Formula  Symmetry  Functional  Remark  Result
Ca2Mg2As2O  I4/mmm  HSE06 + SOC  -  intrinsic Seebeck coefficient along the c axis at 900 K -182 μV K⁻¹
triclinic Ge7Si25  No. 1  r2SCAN + SOC  The undoped crystal's own electrons and holes change the coefficient by 10 μV/K or more up to 10¹⁹ per cm³ at 900 K, and the second set's often at heavier doping and lower temperature too. Those values hang on the gap, and on giving electrons and holes the same relaxation time. r2SCAN usually makes a gap too narrow. HSE06 gives these bands a gap of 1.04 eV  thermoelectric power of the undoped crystal along its lowest-resistivity direction at 300 K -206 μV K⁻¹; 600 K undoped thermopower along the axis of second-highest σ -44 μV K⁻¹; 900 K undoped thermopower along the axis of second-highest σ 2 μV K⁻¹; Seebeck coeff. (intrinsic, 3rd most conductive direction, 900 K) 8 μV K⁻¹
monoclinic Sn3GeO5  No. 4  r2SCAN + SOC  -  thermoelectric power of the undoped crystal along its lowest-resistivity direction at 900 K -95 μV K⁻¹
Sb2Se3  P21/m  HSE06 + SOC  -  intrinsic Seebeck coefficient at 600 K 76 μV K⁻¹; intrinsic Seebeck coefficient at 900 K 53 μV K⁻¹
hexagonal ZnIn2S4  P-3m1  r2SCAN + SOC  The undoped crystal's own electrons and holes change the coefficient by 10 μV/K or more up to 10¹⁹ per cm³ at 600 K and up to 10²⁰ at 900 K, and the second set's often at heavier doping and lower temperature too. Those values, of which some even have their sign reversed, hang on the gap, and on giving electrons and holes the same relaxation time. r2SCAN usually makes a gap too narrow. HSE06 gives these bands a gap of 1.00 eV  intrinsic Seebeck coefficient along the c axis at 300 K -834 μV K⁻¹; intrinsic Seebeck coefficient along the c axis at 600 K -379 μV K⁻¹; intrinsic Seebeck coefficient along the c axis at 900 K -224 μV K⁻¹
Y4TiO4Se4  C2/m  r2SCAN + SOC  The undoped crystal's own electrons and holes change the coefficient by 10 μV/K or more up to 10¹⁸ per cm³ at 600 K and up to 10²⁰ at 900 K, and the second set's often at heavier doping and lower temperature too. Those values, of which some even have their sign reversed, hang on the gap, and on giving electrons and holes the same relaxation time. r2SCAN usually makes a gap too narrow. HSE06 gives these bands a gap of 1.18 eV  thermoelectric power of the undoped crystal along its lowest-resistivity direction at 300 K -237 μV K⁻¹; 300 K undoped thermopower along the axis of second-highest σ 383 μV K⁻¹
orthorhombic BaYCuTe3  No. 63  r2SCAN + SOC  The undoped crystal's own electrons and holes change the coefficient by 10 μV/K or more up to 10¹⁸ per cm³ at 600 K and up to 10¹⁹ at 900 K, and the second set's often at heavier doping and lower temperature too. Those values hang on the gap, and on giving electrons and holes the same relaxation time. r2SCAN usually makes a gap too narrow. HSE06 gives these bands a gap of 0.90 eV  intrinsic Seebeck coefficient at 600 K -4 μV K⁻¹
triclinic Sr5Mo2N7  No. 2  HSE06 + SOC  -  intrinsic Seebeck coefficient at 900 K -998 μV K⁻¹
1T-HfS2  No. 164  r2SCAN + SOC  The undoped crystal's own electrons and holes change the coefficient by 10 μV/K or more up to 10¹⁸ per cm³ at 900 K, and the second set's often at heavier doping and lower temperature too. Those values hang on the gap, and on giving electrons and holes the same relaxation time. r2SCAN usually makes a gap too narrow. HSE06 gives these bands a gap of 1.84 eV  a-axis Seebeck coefficient α_a (undoped, T = 600 K) -815 μV K⁻¹; a-axis Seebeck coefficient α_a (undoped, T = 900 K) -503 μV K⁻¹; intrinsic Seebeck coefficient along the c axis at 600 K 1026 μV K⁻¹
triclinic K4UO5  No. 2  r2SCAN + SOC  The holes are so heavy that they may hop rather than move in bands, which the calculation assumes  intrinsic Seebeck coefficient at 900 K 1137 μV K⁻¹
tetragonal La2AgCuO2S2  No. 115  r2SCAN + SOC  -  intrinsic Seebeck coefficient at 900 K -568 μV K⁻¹
orthorhombic IrGa2  No. 63  r2SCAN + SOC  The undoped crystal's own electrons and holes change the coefficient by 10 μV/K or more up to 10²¹ per cm³ at 300 K, up to 10²¹ at 600 K and up to 10²¹ at 900 K, and the second set's often at heavier doping and lower temperature too. Those values hang on the overlap, and on giving electrons and holes the same relaxation time. HSE06 gives these bands no gap  intrinsic Seebeck coefficient along the c axis at 300 K 0 μV K⁻¹; intrinsic Seebeck coefficient along the c axis at 600 K 0 μV K⁻¹
hexagonal Ba2Zn2Sb2O  No. 194  r2SCAN + SOC  The undoped crystal's own electrons and holes change the coefficient by 10 μV/K or more up to 10¹⁹ per cm³ at 900 K, and the second set's often at heavier doping and lower temperature too. Those values hang on the gap, and on giving electrons and holes the same relaxation time. r2SCAN usually makes a gap too narrow. HSE06 gives these bands a gap of 0.85 eV  intrinsic Seebeck coefficient at 300 K 152 μV K⁻¹
Ti3AlC2  P63/mmc  HSE06 + SOC  -  intrinsic Seebeck coefficient along the c axis at 300 K -6 μV K⁻¹; intrinsic Seebeck coefficient along the c axis at 600 K -11 μV K⁻¹; intrinsic Seebeck coefficient along the c axis at 900 K -17 μV K⁻¹
triclinic Ge3Si13  No. 1  HSE06 + SOC  -  thermoelectric power of the undoped crystal along its lowest-resistivity direction at 600 K -54 μV K⁻¹; thermoelectric power of the undoped crystal along its lowest-resistivity direction at 900 K -13 μV K⁻¹; 900 K undoped thermopower along the axis of second-highest σ -26 μV K⁻¹; Seebeck coeff. (intrinsic, 3rd most conductive direction, 900 K) -32 μV K⁻¹
orthorhombic Ba2Ge  No. 62  r2SCAN + SOC  The undoped crystal's own electrons and holes change the coefficient by 10 μV/K or more up to 10¹⁸ per cm³ at 300 K, up to 10¹⁹ at 600 K and up to 10²⁰ at 900 K, and the second set's often at heavier doping and lower temperature too. Those values, of which some even have their sign reversed, hang on the gap, and on giving electrons and holes the same relaxation time. r2SCAN usually makes a gap too narrow. HSE06 gives these bands a gap of 0.33 eV  Seebeck coefficient S_b of the undoped material at 900 K 2 μV K⁻¹